First-principles data

* a-InGaZnO4 (cooling rate 270 K/ps), Zn atom (bonded to 4 O; 3.93 Å from the defect) (the lower in coupling of 2 such) at an O vacancy holding one H (charge +1; as H on metal; the missing O was bonded to 1 In, 1 Ga and 2 Zn; nearest metals Zn at 1.6 Å, In at 2.2 Å, Zn at 2.6 Å, Ga at 3.1 Å and In at 3.4 Å): LAK on r2SCAN geometries (remark: such values missed their lab check; a learned potential made the glass; includes a lasting rearrangement of the glass) quadrupole coupling C_Q of ⁶⁷Zn 16.0 MHz